Calculated properties

transition-state theory on rev-vdW-DF2//r2SCAN+rVV10 predicts that the reaction N-H* + MoCl5 → N-MoCl4* + HCl at a full inhibitor layer of acetic acid (bound by AcOH + NH2* → C2H3O2* + NH3; 4.3 per nm²) on NH₂/NH-terminated amorphous Si₃N₄ (4.3 NH₂/nm², 4.3 NH/nm²) (10 Pa gas pressure, 1.16 nm² cell) (remark: not checked against measurements; a higher saddle may lie on the way; from a constrained structure, not a true saddle; its edge-sharing tetrahedra may be unusually reactive; one patch of a glass that a learned potential made; the slab has a lower form; with estimated vibrations) has an activation energy of the reaction from the adsorbed state, from the local Arrhenius slope at 400 °C of 0.62 eV, a log10 of the forward rate constant from the adsorbed state (s⁻¹) at 400 °C of 8.6 and a log10 of the reactive sticking probability at 400 °C of -5.4. transition-state theory on r2SCAN+rVV10 gives the reaction Ti-O + H2O → Ti-OH + H-O of one molecule with one Ti-O bond in a-TiO₂ (attack at the Ti of one TiO6 unit, 1.77 Å bond taken as typical, leaving O shared by 2 Ti with a bridging angle of 155°) (remark: not checked against measurements; a learned potential made the glass; other bonds change too; includes the molecule's move from another atom, where it may react more easily; rough, as the saddle's unstable mode wasn't resolved; the attacked bond doesn't fully break; no tunnelling or back reaction) a log10 prefactor (s⁻¹, incl. ZPE term, 25 °C) of 13.6, a log10 prefactor (s⁻¹, incl. ZPE term, 400 °C) of 13.4 and a log10 prefactor (s⁻¹, incl. ZPE term, 900 °C) of 13.4. r2SCAN+rVV10 predicts that the reaction MoO2Cl2 → MoO2Cl* + Cl* on clean a-HfO₂ surface (surface cell area 1.19 nm²) (remark: one patch of a glass that a learned potential made; the path is probably at a poor site) has a d_Mo-O (new bond, product state) of 1.80 Å and a d_Cl-Hf (new bond, product state) of 2.43 Å. B2GP-PLYP-D3(BJ)//ωB97X-D3(BJ) gives electron ionization of gaseous ReO with loss of a neutral oxygen atom to leave Re⁺ + 2e⁻ (remark: not checked against measurements; a ground state's spin is unsure; lacks the spin-orbit correction) an E_th (thermochemical, 0 K) of 12.89 eV.